TiAl (C2/m, no. 12), elements: metals by DFT (PBEsol) -> energy of the cheapest swap of two unlike atoms 0.19 eV
AgZn2ScO4 (P-3m1), elements: metals by HSE06 hybrid DFT -> energy of the cheapest swap of two unlike atoms 1.21 eV